DFT results

When BiCdO2Cl (space group P21/m, no. 11) is calculated with r2SCAN+D4, the incompressibility is 55 GPa.
We ran r²SCAN on HfFeP (space group Pnma, no. 62) and found that its volume is 13.6 Å^3/atom.
When ordered CuW0.5Mo0.5O4 (space group P-1, no. 2) is calculated with r²SCAN, the shear modulus G is 55 GPa and the modulus of elasticity is 142 GPa.
When ordered CdTe0.75S0.25 (space group I-42m, no. 121) is calculated with HSE06, the theoretical bandgap energy is 1.50 eV.
When the Ni2RuWRe2O11F (010) surface (space group Amm2, no. 38) is calculated with RPBE, the E_ad of H using RPBE is -0.34 eV, the energy of adsorption of OH (GGA-RPBE) is -0.02 eV and the relative adsorption energy E_ad(H) − E_ad(OH) at the RPBE level is -0.32 eV.
We ran r²SCAN on Na3InV2O8 (space group Pnnm) and found that its ΔE_f is -2.36 eV per atom.
We ran r2SCAN, with faces that a learned potential relaxed and DFT didn't on CsIr3O6 (space group P63/m, no. 176) and found that its E_f (5 nm NP, from slabs relaxed by MLIP, not DFT) is -0.824 eV per atom.
We ran r²SCAN on K2Ra2BaO4 (space group Cm) and found that its magnetization M is 0.00 μ_B/atom.
We ran r²SCAN on Co2TaGe (space group I4/mmm, no. 139) (remark: the magnetic order is undecided) and found that its maximum local moment m_max is 1.15 μB, its magnetisation μ_0M is 0.00 T, its absolute value of the spin polarization at E_F is 0.00 % and its FM stabilisation energy against the most favourable competing order is -5 meV per magnetic atom.
When the (01-12) surface of W2Cr3Ga (space group P-3m1) is calculated with r²SCAN, the electron work function is 4.82 eV.
When Zr2IrPtAuHg (space group Amm2, no. 38) is calculated with r²SCAN, the mass per unit volume is 14.60 g cm⁻³, the energy relative to competing phases is 82 meV per atom, the cohesive energy per atom is 5.41 eV per atom and the electronic density of states at the Fermi level N(E_F) is 0.28 per eV per atom.
We ran r²SCAN on V2W2IrPt3 (space group I-4m2) and found that its volume is 14.5 Å^3/atom.
We ran HSE06 on KNa5Ba3O6 (space group P21/m) and found that its theoretical E_g^dir is 4.17 eV.
We ran r²SCAN on Zn7Sn(SH)8Cl8 (space group P1, no. 1) and found that its STH binding energy is 0.96 eV and its STH level depth is 2.22 eV.
We ran HSE06 on ZnBeSi2N4 (space group Pc, no. 7) and found that its magnetization M is 0.00 μ_B/atom.
We ran the study of adsorption in BEEF-vdW (on RPBE's structures) on the ZrRu4Ga3 (11-20) surface (space group R-3m, no. 166) and found that its BEEF-vdW error estimate for E_ads(H) is 0.07 eV, its BEEF-vdW ensemble spread in ΔE_ads(CO) is 0.18 eV and its BEEF-vdW ensemble uncertainty in the adsorption energy difference between H and CO is 0.13 eV.